DFT results

r²SCAN gives Nb substituting for Sc (next to 4 Ga, 3 Pd and 1 Rh) in Sc4RhPdGa2 in R-3m (1 in 16) a density of electronic states g(E) within roughly 0.4 eV on either side of the Fermi level of 0.565 states/eV per atom.